1. Mn3Al (I4/mmm), +2% biaxial strain in the (001) plane, other dimensions held: DFT-PBE density of states within about 0.2 eV of the Fermi level 0.931 states/eV per atom, mean Fermi velocity 2.577 10⁵ m/s, spin polarisation near the Fermi level -50.98 %, largest spin moment on one atom 2.677 μB
2. NbTaCSi (#123): DFT-PBE density of states within about 0.2 eV of the Fermi level 0.517 states/eV per atom, mean Fermi velocity 5.943 10⁵ m/s